Crystal  Symmetry  System  Theory  Remark  Result
monoclinic Ga2O3  -  interstitial Al, charge state +3, free-carrier scattering neglected, defect concentration 1×10²⁰ cm⁻³, lattice parameters b < c < a  HSE06 (partly with r2SCAN force constants) + T-matrix and Boltzmann transport  the same calculation in r2SCAN missed its lab check on dopants that give free carriers; the defect's scattering is probably a little low  lattice thermal conductivity at 300 K (along a) 8.82 W/(m K); lattice thermal conductivity at 300 K (along b) 12.7 W/(m K); lattice thermal conductivity at 300 K (perpendicular to a and b) 11.8 W/(m K)
4H-SiC  P63mc  Li replacing C, 4H phase, Li displaced from the quasi-cubic C site into an interstitial-vacancy-like geometry, +1 charge state, 1×10²⁰ defects per cm³, without phonon-electron scattering, isotropic average  HSE06 (partly with r2SCAN force constants) + T-matrix and Boltzmann transport  the same calculation in r2SCAN missed its lab check on dopants that give free carriers; the defect's scattering is probably a little low; from a small supercell, whose images affect the defect strongly  lattice thermal conductivity at 300 K (with only the defect's force-constant change) 150 W/(m K)
rhombohedral GaInZnO4  R3m  Sr replacing Zn, ordered structure, neutral defects, concentration 1 × 10²⁰ cm⁻³, directionally averaged  HSE06 (partly with r2SCAN force constants) + T-matrix and Boltzmann transport  the same calculation in r2SCAN missed its lab check; the real, disordered material conducts heat much less well  lattice thermal conductivity at 300 K (free paths limited by boundaries to 20 nm) 5.01 W/(m K); lattice thermal conductivity at 300 K (free paths limited by boundaries to 100 nm) 7.87 W/(m K); lattice thermal conductivity at 300 K (free paths limited by boundaries to 1000 nm) 11.8 W/(m K)